Compound  Symmetry  System  Functional  Remark  me* [m_0]
Pb3CdSSe3  Imm2  +2% uniaxial strain along [100]  HSE06 hybrid DFT  -  0.18
C4H12CuN2O4  P21/c  at 2 GPa  optB86b-vdW+U  doubtful  5.06
Na₂Nb₂OSe₃  P3m1  -  HSE06 hybrid DFT  -  0.60
C₂HBr₅  Pnma  at a pressure of 1.5 GPa  HSE06+D3(BJ)  -  1.17
HfTiS3Se  Cm  -  MS-PBEl  doubtful  0.56
ordered SnSe₀.₅Te₀.₅  Cm  uniaxial strain ε = +0.5% along [100]  r2SCAN+rVV10  -  0.18
MgHg2Zn2Te5  Imm2  -  DFT (PBEsol)  -  0.04
CdMg2ZnTe4  Pmm2  -  GLLB-SC  -  0.16
GaRbTe₂  Ama2  -  r2SCAN meta-GGA  -  0.76
LaLuO3  Imma  -  WC  -  0.76
CoIrNb₂Si₂  P4̄m2  -  DFT (PBEsol)  doubtful  0.19
AlAuS₂  I4̄2d  -  r2SCAN meta-GGA  -  0.20
AlCsS₂  C2/c  -2.25% strain along [010], no Poisson relaxation  DFT-LDA  -  0.30
MoNb₂O₈  Cmm2  -  MGGAC  -  1.59
F  Fmmm  at a pressure of 4 GPa  HSE06+D3  -  1.22
Cl₆MnSn  P312  -  r2SCAN meta-GGA  not the ground state  0.38
CuGa2PSe2  I-4m2  -  r2SCAN meta-GGA  -  0.09
B₂Ba₂O₆Zn  R3̄m  -  r2SCAN meta-GGA  -  0.46
CaLa2SnO6  R-3  -  r2SCAN meta-GGA  -  0.65
ClH  Pnma  at a pressure of 1.5 GPa  r2SCAN+D3(BJ)  -  0.78
As₂Mg₂O₇  P1̄  -  r2SCAN meta-GGA  -  0.43
CsGaSe2  C2/c  -  DFT (PBEsol)  doubtful: two programs disagree under PBEsol  0.62
ordered Al₀.₅Ga₁.₅O₃  R3  (0001) biaxial strain, ε = +3%  r2SCAN meta-GGA  -  0.27
C₃₁H₁₉N₃  Cc  at a pressure of 1.5 GPa  r2SCAN+D3(BJ)  -  4.88
Cd₃Mg₃S₂Se₄  P3m1  -3% strain along [112̄0], no Poisson relaxation  DFT (PBEsol)  -  0.15
C₉H₈BrNS  P1̄  -  TASK  doubtful  3.70
AlLaO₆P₂  R3̄m  at a pressure of 10 GPa  DFT (PBEsol)  doubtful  1.02
S₄Se₂Zr₃  -  sheet  r2SCAN meta-GGA  doubtful  0.43
β-Br₃CsPb  -  uniaxial strain ε = -3% along [001]  r2SCAN meta-GGA  doubtful: the result may have an error that comes from the set-up or the analysis  0.26
Ca4Mg2As2BiSb  Cm  -0.5% uniaxial strain along [001]  DFT-LDA  -  0.30
C₁₆H₁₁BrO  P2₁/c  at a pressure of 0.5 GPa  rVV10  doubtful  6.80
B₃O₁₅P₃PbSr₂  C2  uniaxial strain ε = +3% along [100]  DFT (PBEsol)  doubtful  2.68